Simulation summary

## CdZn3Se4 in I-42m
PET-OMat-S (machine-learned potential) results
shear modulus (Hill average): 24.24 GPa
Young's modulus (Hill average): 63.03 GPa
elastic constant C11: 73.13 GPa
elastic constant C12: 42.69 GPa
elastic constant C13: 42.09 GPa
elastic constant C33: 72.36 GPa

## Cs3MoO3H3 in R3, #146
HSE06+BSE results
binding energy of the lowest direct exciton: 1.807 eV
energy of the lowest bright exciton: 2.776 eV

## MnFePtNi5 in Amm2, #38, [100] axis strained uniaxially by +2%
DFT-PBEsol results
computed band gap: 0.00 eV

## Mo2CrNbN4 in P-3m1, #164
DFT-r2SCAN results
density of states within about 0.2 eV of the Fermi level: 0.432 states/eV per atom
shear modulus (Hill average): 225.7 GPa
Young's modulus (Hill average): 558.1 GPa
elastic constant C11: 614.2 GPa
elastic constant C12: 213.1 GPa
elastic constant C13: 189.6 GPa

## CoPd2 in I4/mmm, #139
PBEsol+DMFT results
largest lasting moment of a d shell in the paramagnet: 1.887 μB
largest instantaneous moment of a d shell: 1.998 μB

## BaCo2Si in Pmmn, #59
DFT-r2SCAN results
remark: doubtful: two programs disagree under PBEsol
lattice constant c: 6.003 Å

## K6O2ClBr in Cmmm
DFT-PBEsol results
volume: 27.0 Å³ per atom

## Ta3Co in Cmmm, #65, pressurized to 8 GPa
DFT-HSE06 results
density of states within about 0.2 eV of the Fermi level: 0.784 states/eV per atom
mean Fermi velocity: 3.860 10⁵ m/s

## C10H14N4O3 in P-1, #2, pressurized to 2 GPa
TASK results
computed smallest direct gap: 3.263 eV

## Mn2RuGaN in P4/mmm, #123
rSCAN results
net moment: 0.89 μB per atom

## Ti3NbMn4 in Pmmm, #47
r2SCAN+rVV10 results
density of states within about 0.4 eV of the Fermi level: 1.066 states/eV per atom
energy relative to the Fmmm order: 4.559 meV/atom

## VMnFeIn in F-43m, on the lattice of VMnFeAl
DFT (LDA) results
net moment: 0.14 μB per atom